Calculated properties

B3LYP-D4/C-PCM with no outer waters gives [Au(HSO4)(H2O)] (solvent: water) (linear, singlet, ligand bound by 1 sulfuryl O, protonated at sulfuryl O; ligand, in any protonation state: sulfate) an Au–O_sulfuryl distance of 2.048 Å and a bond length R(Au–OH₂) of 2.074 Å.